{"compound": "rutile SnO2", "space_group": "P42/mnm", "system": "Mg on Sn's site, charge +1, spin 3/2, about Cs symmetry, nucleus: Sn with 6 O at 2.00 to 2.18 Å, 2.18 Å from the atom with the most spin, mean of 2 alike", "method": "DFT-HSE06", "remark": "a lower, rearranged state exists; the ground state is unsure; the isotropic part lacks core polarization", "A(¹¹⁹Sn) principal value (smallest in magnitude) [MHz]": 36.9, "principal ¹¹⁹Sn hyperfine coupling constant of intermediate magnitude [MHz]": 38.9, "principal ¹¹⁹Sn hyperfine coupling constant of largest magnitude [MHz]": 43.9}
{"compound": "α-Al2O3", "space_group": "R-3c, rhombohedral", "system": "interstitial hydrogen adjacent to a germanium-on-aluminum substitution, charge -2, atom: Al with 1 H at 1.72 Å and 6 O at 1.90 to 2.05 Å, 1.7 Å from the defect", "method": "PBEsol ΔSCF on r2SCAN geometries", "remark": "such values missed their lab check, which had only other elements", "Al 2p core-level shift (CLS) referenced to the ideal bulk crystal [eV]": -0.70}
{"compound": "dissociation step *CHNH → *CH + *NH on the (111) facet of Rh", "method": "rev-vdW-DF2", "remark": "this method missed its lab check", "energy barrier for the surface reaction from the adsorbed initial state [eV]": 1.01}
{"compound": "gaseous GaCl3(NH3)", "system": "name: amminetrichlorogallium", "method": "CCSD(T)//ωB97X-D3(BJ)", "remark": "not checked against measurements", "IP_vert [eV]": 11.18, "adiabatic ionization energy [eV]": 10.37, "vertical electron affinity EA_v [eV]": 0.31, "adiabatic electron affinity (anion is a weakly bound complex of fragments) [eV]": 0.80, "VDE of the anion (dissociated into weakly bound fragments) [eV]": 3.46}
{"compound": "clean Mo(110)", "system": "surface Mo atom (bonded to 10 Mo, and to C of the adsorbate; level with the adsorbate-free surface's top heavy atom) beside intact adsorbed Ta(NMe2)5, θ = 0.89 nm⁻²", "method": "PBEsol ΔSCF on r2SCAN+rVV10 geometries", "remark": "its lab check passed, but had no case like this; partly dissociated, with a bond stretched by over 18%; at best metastable, as a reacted form is lower", "Fermi-referenced Mo 3d5/2 XPS binding energy calibrated to a single measured peak [eV]": 227.68, "binding energy offset of the molybdenum 3d5/2 photoemission peak from the substrate's own peak [eV]": -0.21}
{"compound": "bare silicon (001) surface with a 2×1 reconstruction", "system": "band of the bend of SiH bonded to three Si (2 modes per cell) at the reacting site after the step SbH3(g) → SbH2* + H* (at the two atoms of one dimer (bare Si and bare Si)), computational cell 2.4 nm² in area", "method": "r2SCAN+rVV10", "remark": "the product may have lower forms", "ω_harm (intensity-weighted mean) [cm^-1]": 624, "ω_harm (D in place of H) [cm^-1]": 460}
{"compound": "gas-phase reaction Sr(OtBu)2 → Sr(OH)(OtBu) + Me2C=CH2", "method": "transition-state theory on ωB97M-V//PBE0-D3(BJ)", "remark": "not checked against measurements", "log10 of the high-pressure-limit rate constant in s⁻¹ at 200 °C": -15.3, "log10 of the high-pressure-limit rate constant in s⁻¹ at 300 °C": -10.3, "log10 of the high-pressure-limit rate constant in s⁻¹ at 400 °C": -6.8}
{"compound": "dissociation of adsorbed SiFI2 into adsorbed SiI2 and adsorbed F on the Ru/Si-terminated (110) surface of CsCl-type RuSi", "method": "rev-vdW-DF2", "remark": "this method missed its lab check", "energy barrier for the surface reaction from the adsorbed initial state [eV]": 1.35}
{"compound": "isolated P⁰–Cr⁰ atom pair", "system": "state: lowest found, energy reference: free atoms", "method": "scalar-relativistic MP2", "remark": "not checked against measurements", "E_int at R = 1.2 Å [eV]": 24.79, "E_int at R = 1.3 Å [eV]": 15.85, "E_int at R = 1.4 Å [eV]": 9.523, "E_int at R = 1.5 Å [eV]": 4.854, "E_int at R = 1.6 Å [eV]": 3.163, "E_int at R = 1.8 Å [eV]": -0.048}
{"compound": "isolated Te⁰–Pt⁰ atom pair", "system": "state: lowest found, energy reference: free atoms", "method": "scalar-relativistic ωB97M-V", "remark": "not checked against measurements; lacks spin-orbit coupling, which matters here", "E_int at R = 1.2 Å [eV]": 135.2, "E_int at R = 1.3 Å [eV]": 86.27, "E_int at R = 1.4 Å [eV]": 53.86, "E_int at R = 1.5 Å [eV]": 32.92, "E_int at R = 1.6 Å [eV]": 19.32, "E_int at R = 1.8 Å [eV]": 4.808}
{"compound": "the aqueous cleavage of the Al-O bond of AlF2(H2O)-OAl(OH)2(H2O) (a cluster model of Al2O3) by OH⁻", "system": "3 further explicit waters, etchant at 1 mol/L, hydrolysis", "method": "LC-ωPBE-D3(BJ)/SMD//B3LYP-D4", "remark": "this method missed its lab check; the metal has fewer neighbors than in many solids, so may react far more easily than its film; the metal may hold too few waters; ωB97M-V's barriers on metals are below measured ones; forms with a further bridge, which can be much lower, were left out", "Gibbs energy of activation at 25 °C taken as the largest increase from the reactants or any preceding minimum [kJ mol⁻¹]": 18.6, "log10 of the per-bond transition state theory rate in s⁻¹ at 25 °C in 1 M etchant": 9.5}
{"compound": "In- and Nb-codoped o-HfO2 (Pca2₁), In at 6.25% and Nb at 6.25% of the cation sublattice", "system": "zero external stress, one special quasi-random Hf28In2Nb2O64 cell, domain-wall-free switching with interchange of the spacer and polar layers", "method": "r2SCAN+rVV10", "volume per cation at the transition state [Å³]": 35.06, "computed band gap E_g (at the transition state) [eV]": 4.0}